Computed values

| compound | space group | system | theory | result |
|---|---|---|---|---|
| GeSi₃C(11-20) | R-3m, rhombohedral | 3.6 Å thick | r²SCAN | mean nearest-neighbor separation 2.008 Å; z_max − z_min of the slab's atomic positions 2.905 Å; shortest interatomic distance d_min 1.412 Å |
| VTiN(11-20) | P3m1, trigonal | 8.7 Å thick | GGA-PBEsol | mean nearest-neighbor separation 1.959 Å; z_max − z_min of the slab's atomic positions 7.240 Å; shortest interatomic distance d_min 1.863 Å |
| Rh₃W(1 0 0) | I4/mmm, tetragonal | 7.6 Å thick | r²SCAN | mean nearest-neighbor separation 2.561 Å; z_max − z_min of the slab's atomic positions 5.764 Å; shortest interatomic distance d_min 2.526 Å |
| ZrZn3 | P63/mmc | (0001) surface, 4.3 Å film | r²SCAN | mean nearest-neighbor separation 2.641 Å; z_max − z_min of the slab's atomic positions 2.654 Å; shortest interatomic distance d_min 2.609 Å |
| ZnIr₃Sc₂(11-20) | P-3m1, trigonal | 13.3 Å thick | r²SCAN | mean nearest-neighbor separation 2.644 Å; z_max − z_min of the slab's atomic positions 11.29 Å; shortest interatomic distance d_min 2.539 Å |
| Sr2Pd | I4/mcm | (100) surface, 3.7 Å film | r²SCAN | mean nearest-neighbor separation 2.873 Å; z_max − z_min of the slab's atomic positions 2.488 Å; shortest interatomic distance d_min 2.873 Å |
| TaWAs₃(1 0 0) | C2/m, monoclinic | 5.5 Å thick | r²SCAN | mean nearest-neighbor separation 2.560 Å; z_max − z_min of the slab's atomic positions 3.435 Å; shortest interatomic distance d_min 2.532 Å |
| Ru₂YbGe₂(1 0 0) | I4/mmm, tetragonal | 10.5 Å thick | r²SCAN | mean nearest-neighbor separation 2.556 Å; z_max − z_min of the slab's atomic positions 8.625 Å; shortest interatomic distance d_min 2.386 Å |
| LiTaO2 | P63/mmc | (11-20) surface, 5.8 Å film | r²SCAN | mean nearest-neighbor separation 1.958 Å; z_max − z_min of the slab's atomic positions 4.257 Å; shortest interatomic distance d_min 1.934 Å |
| RuMo₅Nb₆(0 0 1) | Immm, orthorhombic | 6.8 Å thick | r²SCAN | mean nearest-neighbor separation 2.721 Å; z_max − z_min of the slab's atomic positions 4.439 Å; shortest interatomic distance d_min 2.694 Å |
| Cu₄Y₃Si₂(0 0 1) | C2/m, monoclinic | 7.7 Å thick | r²SCAN | mean nearest-neighbor separation 2.491 Å; z_max − z_min of the slab's atomic positions 5.529 Å; shortest interatomic distance d_min 2.280 Å |
| titania | - | slab cut parallel to the (001) plane, t ≈ 7 Å, outermost Ti atoms replaced with Ta | GGA-PBEsol | mean nearest-neighbor separation 1.900 Å; thickness excluding van der Waals radii 6.051 Å; nearest-neighbour distance from a substitution site to the rest of the slab 1.872 Å |